Computed values

With r²SCAN+rVV10, we obtain for CsRb2ThI8 (P2/m, No. 10) a mean atomic volume of 45 Å^3/atom.
Calculations on SrMg14CoO16 (Pmmm, No. 47) with r²SCAN+U yield a formation energy per atom of -2.8 eV/atom.
With r²SCAN+rVV10, we obtain for In6SnBi2 (Amm2, No. 38) a formation energy per atom of 0.0 eV/atom.
Calculations on Nb2PtSe2S4 (C2/m, No. 12) with r²SCAN+rVV10 yield a reflectance at 450 nm of 34 %, a reflectance at 550 nm of 33 %, a reflectance at 633 nm of 33 % and a reflectance at 650 nm of 33 %.
With r²SCAN+rVV10, we obtain for Ho5NiSb2 (Pnma, No. 62) a number of electrons in occupied 5d states per Ho atom of 2.2, a holmium 5d band centre (filled states only, Fermi level at zero) of -2.05 eV, a number of electrons in occupied 3d states per Ni atom of 8.8, a nickel 3d band centre (filled states only, Fermi level at zero) of -2.30 eV, a number of electrons in occupied 5s states per Sb atom of 1.5 and an antimony 5s band centre (filled states only, Fermi level at zero) of -10.02 eV.
With r²SCAN, we obtain for MgZr8 (I4/mmm, No. 139) a mean net atomic charge of Mg from Bader analysis of 1.35 e and a mean net atomic charge of Zr from Bader analysis of -0.16 e.
Calculations on CaPt2Zn3 (P6/mmm, No. 191) with r²SCAN yield an ε2^inter(3 eV) of 6.2 and an ε2^inter(5 eV) of 6.3.
With r²SCAN, we obtain for Rb2KHoF6 (P21/c, No. 14) a me* at 8° from the ab-plane normal of 0.53 m₀ and a me* perpendicular to that axis of 0.54 m₀.
With r²SCAN+rVV10, we obtain for FrAuThTe3 (Cmcm, No. 63) an occupied Te 5s band center relative to the valence band maximum of -10.81 eV, a number of electrons in occupied 5p states per Te atom of 4.6 and an occupied Te 5p band center relative to the valence band maximum of -2.22 eV.
Calculations on LaY2Fe9 (R-3m) with r²SCAN yield a magnetic moment on the lanthanum atom of -0.37 Bohr magnetons and a magnetic moment on the yttrium atom of -0.53 Bohr magnetons.
Calculations on BaAgIn3 (I4mm, No. 107) with r²SCAN yield a reflectance at 450 nm of 57 %, a reflectance at 550 nm of 53 %, a reflectance at 633 nm of 58 % and a reflectance at 650 nm of 60 %.
Calculations on C12H13O9Rb (P-1, No. 2) with r²SCAN+rVV10 yield a B0 of 24 GPa.
Calculations on Pt9AgGa2 (P4/mmm, No. 123) with r²SCAN yield a real permittivity ε′ at 633 nm of -3.7 and an imaginary part of the dielectric constant at a wavelength of 633 nm of 31.
Calculations on Np4PuS10 (I4/m, No. 87) with r²SCAN yield an in-plane electron effective mass m*ab of 9.2 m₀ and an electron effective mass along c of 4.7 m₀.
Calculations on BaNi2Ge (Pmmn, No. 59) with r²SCAN yield a barium electric field gradient (Vzz) of -18.0 ×10²¹ V/m², an electric field gradient asymmetry η at the barium nucleus of 0.12, a Ba quadrupolar coupling constant CQ (absolute value) of 103 MHz, a highest pure quadrupole resonance frequency of barium of 51.6 MHz, a nickel electric field gradient (Vzz) of 4.89 ×10²¹ V/m² and an electric field gradient asymmetry η at the nickel nucleus of 0.23.
Calculations on BiMoF6 (R-3, No. 148) with r²SCAN+U yield a me* of 0.86 m₀.